bare β-Ga2O3(010), Cl atom (bonded to 2 Ga of the surface) of reacted Cl2 (split into Cl (on O) and Cl (on Ga)), coverage 0.73 per nm²
functional: PBEsol ΔSCF on r2SCAN+rVV10 geometries
remark: not checked against measurements; the surface is metastable, as it has a lower form; other products may be lower
Cl 2p3/2 core-level shift (CLS) from Cl bonded to Cl in the free Cl₂ molecule: -2.42 eV

clean Al(111), Cl atom (in BCl2; bonded to B) of the adsorbed product of the step BCl3 → BCl2* + Cl*, surface concentration Γ = 0.91 nm⁻²
functional: RPBE ΔSCF on r2SCAN+rVV10 geometries
remark: not checked against measurements; the product may have lower forms
BE(Cl 2p3/2) + Φ(adsorbate-free surface) − BE(Cl 2p3/2, Cl bonded to B in BCl₃ gas): -3.87 eV

bare cubic TaN(100), distorted, Cl atom (bonded to Mo, and to Ta of the surface; Cl-Mo 2.42 Å, Cl-surface Ta 2.40 Å) of intact adsorbed MoOCl4, coverage 0.65 per nm²
functional: r2SCAN ΔSCF on r2SCAN+rVV10 geometries
remark: not checked against measurements; the thin slab distorts; the surface is metastable, as it has a lower form; partly dissociated, with a bond stretched by over 18%; the slab is probably too thin, so it may be 0.4 eV off; at best metastable, as a reacted form is lower
BE(Cl 2p3/2) + Φ(adsorbate-free surface) − BE(Cl 2p3/2, Cl bonded to Mo in MoOCl₄ gas): -3.19 eV
Cl 2p3/2 BE shift, initial-state part (adsorbate-free surface WF added, reference: Cl bonded to Mo in gas-phase MoOCl₄): -1.14 eV
electronic relaxation part of the work-function-corrected chlorine 2p3/2 XPS shift vs. Cl attached to Mo in MoOCl₄ vapour (Φ of the adsorbate-free surface added): -2.05 eV

bare Si(111), with adatoms and rest atoms (2×2), Cl atom (bonded to Hf; Cl-Hf 2.30 Å) of intact adsorbed HfCl4, coverage 0.65 per nm²
functional: PBEsol ΔSCF on r2SCAN+rVV10 geometries
remark: not checked against measurements; the real surface's full reconstruction is left out; partly dissociated, with a bond stretched by over 18%; at best metastable, as a reacted form is lower
Cl 2p3/2 binding energy shift relative to Cl bonded to Hf in gas-phase HfCl₄: -2.03 eV

bare monoclinic HfO2(-111), Cl atom (bonded to Al, and to Hf of the surface; one of 2 alike) of intact adsorbed AlCl3, coverage 0.76 per nm²
functional: HSE06 ΔSCF on r2SCAN+rVV10 geometries
remark: not checked against measurements
Cl 2p3/2 binding energy shift relative to Cl bonded to Al in gas-phase AlCl₃: -1.88 eV

clean diamond C(100)(2×1), symmetric-dimer reconstruction, Cl atom (in CH2AlCl; bonded to Al) of reacted AlMe2Cl (split into CH2AlCl (on C), CH3 (on C) and H (on C)), surface concentration Γ = 0.99 nm⁻²
functional: r2SCAN ΔSCF on r2SCAN+rVV10 geometries
remark: not checked against measurements; other products may be lower
core-level Cl 2p3/2 binding-energy shift relative to Cl bonded to Al in gaseous AlMe2Cl: -0.09 eV
initial-state part of the Cl 2p3/2 shift (relative to Cl bonded to Al in gaseous AlMe2Cl): 1.26 eV
final-state (screening) part of the Cl 2p3/2 shift (relative to Cl bonded to Al in gaseous AlMe2Cl): -1.35 eV

(101) face of alpha-cristobalite (SiO₂) bearing 4.9 OCH₃ groups per square nanometer, Cl atom (in Cl3Si; bonded to Si; one of 3 alike) of reacted SiCl4 (split into Cl3Si (on O) and CH3Cl (with CH3 from the slab, with no bond to the surface)), surface concentration Γ = 0.61 nm⁻²
functional: PBEsol ΔSCF on r2SCAN+rVV10 geometries
remark: not checked against measurements; other products may be lower
Cl 2p3/2 binding energy shift relative to Cl bonded to Si in gas-phase SiCl₄: -1.42 eV

clean Rh(111), Cl atom (bonded to In, and to Rh of the surface; one of 3 alike) of intact adsorbed InCl3, surface concentration Γ = 1.01 nm⁻²
functional: RPBE ΔSCF on r2SCAN+rVV10 geometries
remark: not checked against measurements; at best metastable, as a reacted form is lower
BE(Cl 2p3/2) + Φ(adsorbate-free surface) − BE(Cl 2p3/2, Cl bonded to In in InCl₃ gas): -3.14 eV

bare, unpassivated (001) surface of the C54 polymorph of TiSi₂, Cl atom (in Cl4W; bonded to W, and to Ti of the surface; one of 4 alike) of reacted WCl5 (split into Cl4W (on Si and Ti) and Cl (on Ti)), surface concentration Γ = 0.64 nm⁻²
functional: RPBE ΔSCF on r2SCAN+rVV10 geometries
remark: not checked against measurements; the thin slab distorts; the surface is metastable, as it has a lower form; other products may be lower
BE(Cl 2p3/2) + Φ(adsorbate-free surface) − BE(Cl 2p3/2, Cl bonded to H in HCl gas): -4.82 eV

Mo(110)-(2×1)-O (θ = 1/2, 3-fold hollow sites), Cl atom (bonded to Ta; Cl-Ta 2.30 Å) of intact adsorbed TaCl5, surface concentration Γ = 0.89 nm⁻²
functional: r2SCAN ΔSCF on r2SCAN+rVV10 geometries
remark: not checked against measurements; at best metastable, as a reacted form is lower; a charge-transfer final state, so the main line may lie higher
ΔEB(Cl 2p3/2) + Φ(adsorbate-free surface), relative to the average over 5 Cl bonded to Ta in gaseous TaCl₅: -2.14 eV
final-state (screening) part of the Cl 2p3/2 shift (relative to Cl bonded to Ta in gaseous TaCl5, a mean over 5 such atoms, after adding the adsorbate-free surface's work function): -2.04 eV

(10-10)-oriented AlN whose outermost Al atoms each carry one NH₂ and whose outermost N atoms each carry one H, Cl atom (bonded to Zr; one of 4 alike) of intact adsorbed ZrCl4, surface concentration Γ = 1.08 nm⁻²
functional: r2SCAN ΔSCF on r2SCAN+rVV10 geometries
remark: not checked against measurements
Cl 2p3/2 binding energy shift relative to Cl bonded to Zr in gas-phase ZrCl₄: -3.51 eV
Cl 2p3/2 binding-energy shift excluding final-state relaxation, relative to Cl bound to Zr in gaseous ZrCl₄: -2.51 eV
final-state term of ΔBE(Cl 2p3/2) vs. gas-phase ZrCl₄ (reference Cl bonded to Zr): -1.00 eV

fluorinated wurtzite ZnO(10-10), with 11.9 F per nm², Cl atom (bonded to Si, and to Zn of the surface) of intact adsorbed SiMe3Cl, coverage 0.75 per nm²
functional: r2SCAN ΔSCF on r2SCAN+rVV10 geometries
remark: not checked against measurements; the surface is metastable, as it has a lower form; at best metastable, as a reacted form is lower; a bond of the surface opens
Cl 2p3/2 core-electron binding energy (CEBE) shift referenced to Cl attached to Si in an isolated Si(CH3)3Cl molecule: 1.38 eV
initial-state part of the Cl 2p3/2 shift (relative to Cl bonded to Si in gaseous SiMe3Cl): 2.53 eV
final-state (screening) part of the Cl 2p3/2 shift (relative to Cl bonded to Si in gaseous SiMe3Cl): -1.15 eV